| crystal | system | functional | remark | result |
|---|---|---|---|---|
| CoCl2* → CoCl* + Cl* on Co-precovered, Si-terminated CoSi2(111) (5.4 Co/nm²) | cell cross-section 1.12 nm^2 | harmonic transition-state theory on rev-vdW-DF2 | this method missed its lab check on clean surfaces' barriers | log10 of the forward rate constant in s⁻¹ at 200 °C 7.6; log10 of the forward rate constant in s⁻¹ at 300 °C 8.5; log10 of the forward rate constant in s⁻¹ at 400 °C 9.1; log10 k_b (s⁻¹ per site, unit coverages) at 300 °C 10.1; reactive sticking coefficient at 300 °C (log10) 0.0 |
| reaction Ru(dmpd)2* → Ru(CH3C(CH)CHC(CH2)CH3)(dmpd)* + H* on Ru(0001) precovered with 5.0 H per nm² | 1.59 nm² cell, dmpd: 2,4-dimethylpentadienyl | harmonic transition-state theory on rev-vdW-DF2 | this method missed its lab check on clean surfaces' barriers; the search may have missed a lower arrangement of the layer; may be too fast, as any rise to the separated fragments isn't counted | log10 of the forward rate constant in s⁻¹ at 200 °C 12.2; log10 of the forward rate constant in s⁻¹ at 300 °C 12.4; log10 of the forward rate constant in s⁻¹ at 400 °C 12.5 |
| adsorbed CH2NCH2 → adsorbed CH2NCH + adsorbed H on η2-CuAl(001) with Al/Cu termination, lattice axes labelled so that b < c < a | - | harmonic transition-state theory on r2SCAN+rVV10//rev-vdW-DF2 | the same calculation in rev-vdW-DF2 missed its lab check on barriers; only an estimate, as no saddle converged | log10 of the forward rate constant in s⁻¹ at 200 °C 4.4; log10 of the forward rate constant in s⁻¹ at 300 °C 5.9; log10 of the forward rate constant in s⁻¹ at 400 °C 7.0; log10 k_b (s⁻¹ per site, unit coverages) at 300 °C 9.8 |
| the reaction Al(CH3)* → Al* + CH3* on Al/Cu-terminated θ-CuAl2(101) | - | harmonic transition-state theory on RPBE//rev-vdW-DF2 | - | log10 of the forward rate constant in s⁻¹ at 200 °C 1.7; log10 of the forward rate constant in s⁻¹ at 300 °C 3.4; log10 of the forward rate constant in s⁻¹ at 400 °C 4.6; log10 k_b (s⁻¹ per site, unit coverages) at 300 °C 6.0 |